First-principles data

- Ba10N5ClF4 (space group R-3m): r²SCAN F 2p orbital occupancy per atom 5.7, barycentre of the filled part of the F 2p band referenced to the valence band edge E<sub>v</sub> -5.64 eV